Calculated properties

| Compound | Space group | Theory | Result |
|---|---|---|---|
| GaAl3P4 | P-43m | DFT (r2SCAN) | band gap energy E<sub>g</sub> at T = 300 K (r2SCAN) 1.79 eV |
| Y<sub>4</sub>N<sub>2</sub>Te<sub>2</sub>S | C2/m, #12 | HSE06 + spin-orbit coupling | thermoelectric power of the undoped crystal at 900 K with density-of-states scattering 350 uV/K |